Computed values

Calculations on MgPb4SSe4 (Immm, #71) with DFT-PBEsol yield a hole mass (harmonic mean over directions) of 0.188 m_e, a shear modulus (Hill average) of 29.55 GPa, a Young's modulus (Hill average) of 75.28 GPa, a highest zone-centre vibration of the computed cell of 238.0 cm⁻¹, a Poisson's ratio (Hill average) of 0.274 and a longitudinal speed of sound in a polycrystal of 3.548 km/s.
Calculations on Ag2KO4V (I-42m, #121) with DFT-PBEsol yield a hole mass (harmonic mean over directions) of 0.963 m_e.
Calculations on BeMg2Se4Zn (I-42m, #121) with DFT-r2SCAN yield a hole mass (harmonic mean over directions) of 0.470 m_e.
Calculations on CsIrTe2 (R-3m) with DFT-PBEsol yield a hole mass (harmonic mean over directions) of 0.765 m_e, a shear modulus (Hill average) of 27.62 GPa, a Young's modulus (Hill average) of 69.92 GPa, an elastic constant C11 of 116.3 GPa and an elastic constant C12 of 35.52 GPa.
Calculations on CaB2ZrO6 (R-3c) with DFT (LDA) yield a hole mass (harmonic mean over directions) of 2.135 m_e.
Calculations on ErI6K2Rb (R3, #146) with DFT-r2SCAN (remark: doubtful) yield a hole mass (harmonic mean over directions) of 1.254 m_e.
With DFT-PBEsol, we obtain for LiInSe2 (I41/amd) (remark: doubtful) a hole mass (harmonic mean over directions) of 0.565 m_e.
With DFT-PBEsol, we obtain for AgLi3O6Sn2 (P21, #4) (remark: doubtful) a hole mass (harmonic mean over directions) of 5.119 m_e.
With r2SCAN+D4, we obtain for ZnGa2O4 (Imma) (remark: doubtful) a hole mass (harmonic mean over directions) of 1.726 m_e.
Calculations on Cd4PbS4Se (R3m, #160) with SG4 yield a hole mass (harmonic mean over directions) of 0.400 m_e.
Calculations on Be2Ge2P3As (C2) with mBEEF yield a hole mass (harmonic mean over directions) of 0.255 m_e.
Calculations on CdGaSbSe (R3m, #160) with DFT-r2SCAN yield a hole mass (harmonic mean over directions) of 0.100 m_e.
Calculations on Ge2Pt3SiTi3 (P3m1, #156) with DFT-r2SCAN yield a hole mass (harmonic mean over directions) of 0.642 m_e.
With r2SCAN+D3(BJ), we obtain for La2In2O2Se3S (Pmc21) a hole mass (harmonic mean over directions) of 1.377 m_e.
With DFT-PBEsol, we obtain for Ag2CdSiTe4 (I-42m) (remark: doubtful: the gap is so narrow that the bands may be inverted) a hole mass (harmonic mean over directions) of 0.093 m_e.
With DFT-r2SCAN, we obtain for Sc2Te3 (R-3c, #167) a hole mass (harmonic mean over directions) of 0.189 m_e, a shear modulus (Hill average) of 26.09 GPa, a Young's modulus (Hill average) of 67.01 GPa, an elastic constant C11 of 79.86 GPa and an elastic constant C12 of 32.46 GPa.